Simulation summary

compound  space group  case  theory  result
Ag1 Ba1 F1 Se1  P4/nmm  -  HSE06  theoretical direct band gap 2.270 eV
orthorhombic YInO3  -  ε_biax = +1.6% in the (010) plane, all other strains zero  r2SCAN+D3(BJ)  theoretical direct band gap 3.264 eV
As1 Lu1 O8 V1 Y1  I-4m2  -  HSE06  theoretical direct band gap 5.046 eV
B3 N2 P1  C222  -  HSEsol  theoretical direct band gap 2.312 eV
Hg2 Mg1 Se2 Te1  Cmc2_1  -  HSE06  theoretical direct band gap 0.431 eV
Br2 I1 K1  R-3m  -  TASK  theoretical direct band gap 2.789 eV
Cs2NaAsBr6  Fm-3m  on the lattice of Cs2NaInBr6  HSE06  theoretical direct band gap 3.432 eV
ordered ZnS0.25Se0.5Te0.25  I-42m  -1% strain applied along the [001] axis  HSE06  theoretical direct band gap 2.321 eV; total energy per atom referenced to zero strain 0.435 meV per atom; uniaxial stress σ (positive in tension) -0.478 GPa